DFT-PBEsol predicts that the band of the Si-O stretch of OH bonded to Si (mixed with the motion of the slab's own bonds; the higher in wavenumber of 2 such; 2 modes per cell) at the reacting site after the step O-SiMe3* + AlMe3 → O-AlMe2* + SiMe4 (earlier: SiMe3(NMe2) binds at O-H and loses NMe2 as HNMe2) on α-cristobalite SiO2(101) with 4.9 single silanols per nm² (1.6 nm² cell) (remark: not checked against measurements; the product may have lower forms; rough, from few k-points) has an in-plane IR intensity per cell (x + y) of 150 km/mol.